At the HSE06 level, Sr3MgGa8(SeO3)16 in P1 shows a ΔHf of -1.3 eV per atom.
At the r²SCAN level, CrZr15O32 in P1 shows a ρ of 6.00 g cm⁻³, an energy above the convex hull of competing phases of 43 meV per atom and a cohesive energy of the solid of 7.35 eV per atom.
According to r²SCAN, Hf3Ni4Ge2Si2 in Immm has a ΔHf of -0.8 eV per atom.
At the HSE06 level, ErTiO3Br in C2/m (remark: 4f levels left out) shows a calculated minimum direct band gap of 4.23 eV and a calculated energy gap including spin-orbit interaction of 4.11 eV.
At the r²SCAN level, a (110)-oriented VOs surface in Pm-3m shows a surface energy γ of 2.9 J/m^2.
At the r²SCAN level, the (110) surface of ZrTaRu2 in P4/mmm shows a work function Φ of 4.3 eV.
According to r²SCAN, Ba5MgIr4O18 in P1 has a net magnetization of 0.0 μB/atom.
According to r²SCAN, Ti3Mo2Si3 in Amm2 has a mean atomic volume of 15 Å³/atom.